DFT results

amorphous InGaZnO4, Zn atom (bonded to 4 O; 2.96 Å from the defect) at an O vacancy holding two H (charge 0; as two H on metals; the missing O was bonded to 1 In and 2 Ga; nearest metals Ga at 2.0 Å, Ga at 2.0 Å, In at 2.4 Å, Zn at 2.9 Å and Zn at 3.0 Å) | DFT (r2SCAN) (remark: such values missed their lab check; a learned potential made the glass) | quadrupole coupling C_Q of ⁶⁷Zn: -25.0 MHz | field-gradient asymmetry η: 0.74
freestanding (100)-oriented antipolar Pbca ZrO2 thin film with a thickness of 6 cation layers, indexed on a 10.1 × 5.3 × 5.1 Å cell, with 1 HCl taken up on each face per 27 Å² cell | r2SCAN+rVV10 (remark: the same calculation in HSE06 missed its lab check; sensitive to the arrangement of H; the k-mesh can miss a band edge) | ionisation energy (from the bulk band edge, mean of both faces): 8.40 eV
substitutional I at the Ni site 3.8 Å below the Si-terminated NiSi2(111) surface, I relaxes off the site | RPBE on rescaled rev-vdW-DF2 geometries (remark: the same calculation in rev-vdW-DF2 missed its lab check on pure metals; a host atom moved far off its site; metastable, as a structure with a displaced host atom lies lower) | substitution energy (I taken from gaseous HI minus ½ H2, Ni returned to ferromagnetic solid Ni): 6.57 eV
reaction (Cp)* → CHCHCHCHCH* on Si-terminated MnP-type RhSi(011) (axes b < a < c) | r2SCAN+rVV10//rev-vdW-DF2 (remark: the same calculation in rev-vdW-DF2 missed its lab check) | activation barrier from the adsorbed reactant: 1.90 eV
reaction IrI3(g) → IrI2(g) + I(g) | B2GP-PLYP-D3(BJ)//ωB97X-D3(BJ) (remark: not checked against measurements; includes a large, rough spin-orbit shift; a ground state's spin is unsure) | bond dissociation energy at 0 K: 1.81 eV
interstitial F in amorphous In-Ga-Zn oxide (In:Ga:Zn = 3:1:1), at a site where it rests at charge -1 as a fluoride ion, with F bonded to In at 2.23 Å, In at 2.35 Å, In at 2.52 Å, Fermi level at the conduction band minimum, against ½F2 | DD-PBE0 (remark: a learned potential made the glass; not checked against measurements; one site in one model) | formation energy (charge -1): -3.33 eV
ZnCl2_ads on ruthenium (0001) | detailed balance with unit sticking on optB88-vdW//rev-vdW-DF2 (remark: the same calculation in rev-vdW-DF2 missed its lab check on binding energies; some starts fell apart, so it may be short-lived) | log10 of the desorption rate constant in s⁻¹ (200 °C): -5.2 | log10 of the desorption rate constant in s⁻¹ (300 °C): -1.7 | log10 of the desorption rate constant in s⁻¹ (400 °C): 0.7
monoclinic HfO2, As_O center, threefold O site, charge -1, As relaxed off the site, no free-carrier scattering, 1e20 defects/cm³, axes a < b < c | r2SCAN + T-matrix and Boltzmann transport (remark: this method missed its lab check on dopants that give free carriers; the defect's scattering is probably a little low; the host's anharmonic force constants fit less well than usual) | lattice thermal conductivity at 300 K (along a): 9.56 W/(m K) | lattice thermal conductivity at 300 K (along b): 10.3 W/(m K) | lattice thermal conductivity at 300 K (perpendicular to a and b): 8.33 W/(m K)
Mo(100) with one Mo atom 3.0 Å below the surface replaced by Mg | rev-vdW-DF2 | height of Mg above the clean surface's top atoms: -3.04 Å | displacement of Mg from the lattice site: 0.01 Å | distance from Mg to the nearest Mo: 2.76 Å | Bader charge of Mg: 1.48 e | largest displacement of a host atom: 0.11 Å
amorphous gallium zinc oxide with an atomic Ga:Zn ratio of 1:1, Zn atom (neighbours O at 1.91, 1.94, 2.00 and 2.13 Å; nearest metal Zn at 2.77 Å; 5.2 Å from the defect) at an O vacancy (charge +1; the missing O was bonded to 1 Ga and 3 Zn; nearest metals Ga at 1.9 Å, Zn at 2.5 Å, Zn at 2.6 Å, Zn at 2.7 Å and Ga at 3.6 Å) | HSE06 on r2SCAN geometries (remark: a learned potential made the glass; this form is never the stable one in HSE06) | net s spin on the atom (in its PAW sphere): 0.002 electrons | net p spin on the atom (in its PAW sphere): 0.002 electrons | net d spin on the atom (in its PAW sphere): 0.001 electrons
Si(100)-(2×1), with one NH2 and one H on each dimer, and every NH2 on the same side of the row, Mo atom (in Cl2MoO; bonded to O and 2 Cl, and to 2 N of the surface) of reacted MoO2Cl2 (split into Cl2MoO (on N) and O (on Si)), coverage 0.85 per nm² | r2SCAN ΔSCF on r2SCAN+rVV10 geometries (remark: its lab check passed, but had no case like this; its calibration, in a metal, may not carry over; other products may be lower; less sure, as electrons probably drifted into a level that the hole pulls down; less sure for a transition metal in a compound) | core-level Mo 3d5/2 binding energy (from the vacuum level of the adsorbate-free surface, calibrated to one measured line): 233.75 eV
TiN(111), with a full layer of O in the places of the next N, and H on one O in three, carrying the product of O-H* + MoO2Cl2 → O-MoO2Cl* + HCl, reaction MoO2Cl* + H2 → (MoO2Cl·H2)* (with its H-H bond parted), 0.93 nm² cell | RPBE//r2SCAN+rVV10 (remark: not checked against measurements; includes a surface proton's move; other bonds change too) | activation barrier (from the adsorbed state): 1.95 eV
amorphous Al2O3 surface with an OH density of 7.2 nm⁻², reaction Hacac → acac* + H* (by O-H scission; Hacac = acetylacetone (enol)), 1.11 nm² cell | rev-vdW-DF2//r2SCAN+rVV10 (remark: not checked against measurements; one patch of a glass that a learned potential made; the slab has a lower form) | reaction energy (from the separated reactants to the adsorbed products, with the surface annealed): -0.99 eV
H3PO4-assisted hydrolysis of the Si–N bond in the SiCN cluster model Si(NH2)3-NHSi(CH3)3 in aqueous solution, 3 further explicit waters, etchant at 1 mol/L, associative path | LC-ωPBE-D3(BJ)/SMD//B3LYP-D4 (remark: this method missed its lab check; the change with temperature is unreliable; the vibrations don't confirm a saddle; probably overstates the barrier, as another protonated group would leave first; ωB97M-V's Si-N barriers are far below those from measured etch rates) | log10 of the Eyring rate per bond in s⁻¹ (80 °C, 1 mol/L of etchant): -0.9 | log10 of the Eyring rate per bond in s⁻¹ (160 °C, 1 mol/L of etchant): 1.8
gaseous Si(NH2)3(cyclo[C(CH2CH3)CHCHCHCH]) | ωB97X-D3(BJ) | dipole moment: 1.06 D
NH2* on Rh(211), 1.07 nm² cell | rev-vdW-DF2 (remark: the surface itself rearranges; at best metastable in rev-vdW-DF2) | mean formation energy per adsorbate (17.8 per nm², against NH3(g) and H2(g)): 0.48 eV
clean Ga-adatom GaN(0001)-(2×2) surface, neutral As atom on N's site, 1.05 nm² cell | HSE06-D3(BJ)//r2SCAN+rVV10 (remark: r2SCAN+rVV10 missed its lab check; includes a rearrangement of the surface) | segregation energy from the sixth atomic layer to the fourth atomic layer (negative if favourable): -0.56 eV
SrZnSi (P63/mmc), r2SCAN structure | HSE06 + Boltzmann transport with a constant relaxation time (remark: the same calculation in r2SCAN missed its lab check on Hall coefficients for a constant mean free path; the mean Hall coefficient's sign depends on the scattering that is assumed; may not be converged; so anisotropic that a polycrystal's value can lie far from the mean) | ordinary weak-field Hall coefficient at 295 K (negative if electron-like) (field along a): 115 ×10⁻¹⁰ m³/C | ordinary weak-field Hall coefficient at 295 K (negative if electron-like) (field along c): 207 ×10⁻¹⁰ m³/C | ordinary weak-field Hall coefficient at 295 K (negative if electron-like) (averaged over directions): 146 ×10⁻¹⁰ m³/C
CaCu2Si2 (I4/mmm) | RPBE (remark: not checked against measurements) | electron-phonon coupling constant λ: 0.270 | transport electron-phonon coupling constant λ_tr (along a): 0.271 | transport electron-phonon coupling constant λ_tr (along c): 0.274 | logarithmic average phonon energy ω_log: 21.3 meV
a-MoO3 with 4.1 OH/nm² (Mo native oxide model), HfCl4 adsorbed on a full inhibitor layer of butylphosphonic acid (bound by BuPO3H2 + OH* → PC4H10O3* + H2O; 3.4 per nm²), 1.46 nm² cell | transition-state theory on optB88-vdW//r2SCAN+rVV10 (remark: not checked against measurements; a structure isn't fully relaxed; one patch of a glass that a learned potential made; with estimated vibrations) | Arrhenius activation energy of molecular desorption (250 °C): 1.31 eV | log10 of the rate constant of molecular desorption in s⁻¹ (150 °C): 2.2 | log10 of the rate constant of molecular desorption in s⁻¹ (250 °C): 5.2 | log10 of the rate constant of molecular desorption in s⁻¹ (350 °C): 7.2
rock salt-type Ga0.75Sc0.25N:Lu (4.17% of cations), stress-free, one quasi-random Ga34Sc12Lu2N48 cell | r2SCAN+rVV10 | effective coordination number of N: 5.9 | mean bond length of N: 2.151 Å
gaseous CH2CN, name: cyanomethyl radical | B2GP-PLYP-D3(BJ)//ωB97X-D3(BJ) | adiabatic ionization energy: 10.19 eV | adiabatic electron affinity: 1.52 eV
bare Cu(111) slab, reaction HfCp(NMe2)3 → Hf(C5H5)(NMe2)2* + NMe2* (HfCp(NMe2)3 = (cyclopentadienyl)tris(dimethylamido)hafnium) at a full inhibitor layer of acetylacetone (enol) (bound by Hacac → C5H7O2* + ½ H2; 2.7 per nm²), less one molecule per cell,, 1.48 nm² cell, gas at 10 Pa | transition-state theory on r2SCAN+rVV10 (remark: not checked against measurements; an unconfirmed saddle; the inhibitors move aside, over an unknown barrier; the product can fall back, so it assumes a further step that takes 1 s; with estimated vibrations) | log10 of the net rate per site in s⁻¹, ignoring competing reactions (150 °C): -15.4 | log10 of the net rate per site in s⁻¹, ignoring competing reactions (250 °C): -15.7 | log10 of the net rate per site in s⁻¹, ignoring competing reactions (350 °C): -16.0
Si0.5Ge0.5(100) 2×1 with a single H bonded to each dimer atom, etch step (*Ge)2(*SiH)GeH + H(g) → (*Ge)(*SiH)GeH2 + *Ge• (H• breaking the Ge-Ge back bond), 1.22 nm² cell | HSE06-D3(BJ)//r2SCAN+rVV10 with a CCSD(T) cluster correction (remark: not checked against measurements; one random arrangement of the alloy) | reaction energy (from the separated reactants to the product): -0.97 eV
t-Hf0.5Zr0.5O2 (space group P42/nmc) with uncompensated vacancies on 1.56% of the O sublattice, clamped to the polar phase's (001) plane at 0% biaxial strain, in its own lowest orientation, one quasi-random Hf16Zr16O63 cell | DFT-LDA (remark: not checked against measurements) | mean optical permittivity: 5.60
V_N in a TiN(001)/a-ZrO2/TiN(001) stack with 5.2 extra O atoms per nm², in the electrode's outer plane at interface 1, at a site bonded to 5 Ti, 8.6×10¹³ per cm² | hybrid DFT (HSE06) (remark: one site in one model; the defect moves or rebonds away from this site; includes another atom's leaving its site; includes a wider rearrangement of the stack; not checked against measurements) | formation energy at the electrode's Fermi level (against N2 molecules): -1.32 eV
gas-phase dissociative ionization e⁻ + GeMe(NMe2) → GeMe⁺ + NMe2 + 2 e⁻ | CCSD(T)//ωB97X-D3(BJ) (remark: not checked against measurements) | thermochemical threshold energy at 0 K: 10.40 eV
a Si dangling bond (backed by three O) with added F near the interface of SiO2 on Si(001) (model 4), 3.3 Å into the amorphous SiO2 from interface 1 | DFT (r2SCAN) (remark: one site in one model; the site was built around H, so may be tight; a lower structure may be missing; not checked against measurements) | binding energy (positive if bound) relative to interstitial F 6.4 Å into the amorphous SiO2 (Fermi level at the CBM of Si): 3.67 eV
amorphous In-Ga-Zn oxide (In:Ga:Zn = 2:2:1), O atom (bonded to 1 In, 1 Ga and 1 Zn; 2.84 Å from the defect) at interstitial H (charge +1; as a hydroxyl; nearest metals Ga at 2.5 Å, In at 2.7 Å, Ga at 2.8 Å, Zn at 2.8 Å and In at 2.9 Å) | DFT (r2SCAN) (remark: not checked against measurements; a learned potential made the glass; without the cell's charged background, about 0.2 eV higher per unit of positive charge; with the core hole its sign may differ) | initial-state O 1s binding-energy shift (relative to its element's mean in the defect-free film): -0.17 eV | initial-state O 1s binding-energy shift (relative to the same atom without the defect): -0.04 eV
amorphous In-Ga oxide (In:Ga = 1:5), In atom (bonded to 6 O at 2.09 to 2.54 Å), defect-free, quenched sample 1 | HSE06 on r2SCAN geometries (remark: such values missed their lab check, which had only other elements; a learned potential made the glass; the sign means little, as η is near 1) | quadrupole coupling C_Q of ¹¹⁵In: -174 MHz
amorphous SiO2 surface with an OH density of 4.1 nm⁻², inhibitor layer of 1-hexyne (bound by BuCCH + H* → C6H11*), 1.45 nm² cell | optB88-vdW//r2SCAN+rVV10 (remark: r2SCAN+rVV10 missed its lab check on layers' densities and losses; one patch of a glass that a learned potential made; the slab has a lower form; this layer may not form) | saturation coverage (until sites run out or further molecules gain over 0.7 eV less than the first): 3.4 molecules per nm²
amorphous indium gallium oxide with an atomic In:Ga ratio of 2:1, O atom (bonded to 4 In; to 5 In without the defect; 2.90 Å from the defect) at interstitial H (charge +1; as a hydroxyl; nearest metals In at 2.6 Å, In at 2.6 Å, In at 2.9 Å, In at 3.2 Å and Ga at 3.4 Å) | HSE06 on r2SCAN geometries (remark: such values missed their lab check; a learned potential made the glass) | quadrupole coupling C_Q of ¹⁷O: -2.21 MHz